First-principles data

[PBE0-D3(BJ)] gas-phase reaction GaH2(iPr) → GaH + C3H8 (remark: not checked against measurements): single-step barrier height in enthalpy at 298 K = 208.1 kJ mol⁻¹, activation entropy ΔS‡ at T = 298 K and p = 1 bar for a single step = -9 J/(mol K)
[r2SCAN+rVV10//rev-vdW-DF2] reaction Rh(CH3C(O)CHC(CH2)O)(cod)* → Rh(cod)* + CH3C(O)CHC(CH2)O* on Rh(111), cod: 1,5-cyclooctadiene (remark: the same calculation in rev-vdW-DF2 missed its lab check; the slab's lower magnetic state isn't used): intrinsic activation energy of the surface step, from the adsorbed reactant = 0.43 eV
[r2SCAN] zincite (zinc oxide), interstitial silicon (Siᵢ) diffusion, path: the lowest for long-range travel within one plane, charge +4 (remark: a rival form or path lies close; not checked against measurements): volume of migration, defined as +∂E_m/∂p = 11.8 Å³, strain derivative of the migration barrier for biaxial strain in the (001) plane (tensile positive) = -43 meV/%, min. dE_m/dε over orientations (uniaxial stress ∥ [100], tensile ε > 0) = -58 meV/%, maximum strain derivative of the migration barrier over orientations, uniaxial stress along [100] (tensile strain positive) = 14 meV/%
[ωB97M-V/C-PCM//B3LYP-D4] breaking of the In-N bond in a cluster model of InN, In(OH)₂(H₂O)-NHIn(OH)₂(H₂O), on reaction with OH⁻ in the aqueous phase, with 3 extra water molecules treated explicitly, 1 mol L⁻¹ etchant, via hydrolysis (remark: this method missed its lab check; includes the metal's uptake of water; the metal may hold too few waters; forms with a further bridge, which can be much lower, were left out): relative Gibbs energy of the pre-reactive complex (25 °C, separated reactants as zero) = -65.0 kJ mol⁻¹, activation free energy ΔG‡ for breaking the In-N bond at 25 °C (referenced to infinitely separated reactants) = -14.3 kJ mol⁻¹, G_rel of the product complex (25 °C, reference: infinitely separated reactants) = -70.0 kJ mol⁻¹